First-principles data

formula	case	method	remark	shortest Al···Al distance across the vacancy site [Å]
single missing O atom in a stack of amorphous Al2O3 between two W(110) electrodes	interface 1, a-Al2O3 side, 5.8 Å from the electrode's surface plane, site bonded to 4 Al, 8.8×10¹³ /cm²	r²SCAN	one site in one model; another charge is nearly as low	2.55
oxygen vacancy in an O-rich Mo(110)/a-Al2O3/Mo(110) stack (6.2 additional O per nm²)	interface 1, a-Al2O3 side, 3.7 Å from the electrode's surface plane, site bonded to 3 Al, 8.9×10¹³ /cm²	HSE06	one site in one model	2.69